Simulation summary

| formula | symmetry | system | functional | remark | result |
|---|---|---|---|---|---|
| Li2Cd3O4 | C2/m | (001) surface | the study of adsorption in HSE06 (starting from r2SCAN's structures) | at this coverage | H adsorption energy (HSE06) -0.11 eV |
| Hf₂NiGa₃ (2 0 -1) surface | Cm | - | the study of adsorption in HSE06 (starting from r2SCAN's structures) | on one of two sides that nearly tie | H adsorption energy (HSE06) -0.47 eV |
| chalcopyrite zinc germanium phosphide (1 0 2) surface | I-42d | - | the study of adsorption in HSE06 (starting from r2SCAN+rVV10's structures) | - | H adsorption energy (HSE06) -0.71 eV |
| KPd₄Sn₂ (1 1 0) surface | I4/mcm | - | the study of adsorption in HSE06 (starting from r2SCAN's structures) | - | H adsorption energy (HSE06) -0.84 eV; CO adsorption energy (HSE06) -1.856 eV; HSE06 adsorption energy difference E_ads(H) − E_ads(CO) 1.02 eV |
| Nb14S5 | Pnma | (100) surface | the study of adsorption in HSE06 (starting from r2SCAN's structures) | - | H adsorption energy (HSE06) -1.18 eV |
| YCu2P2 | P-3m1 | (10-11) surface | the study of adsorption in HSE06 (starting from r2SCAN's structures) | - | H adsorption energy (HSE06) -0.49 eV |
| La₃MnGaSe₇ (10-10) surface | P6₃ | - | the study of adsorption in HSE06 (starting from r2SCAN+rVV10's structures) | - | H adsorption energy (HSE06) 0.61 eV |
| Ba4Bi2O | I4mm | (110) surface | the study of adsorption in HSE06 (starting from r2SCAN+rVV10's structures) | at this coverage | H adsorption energy (HSE06) 0.45 eV |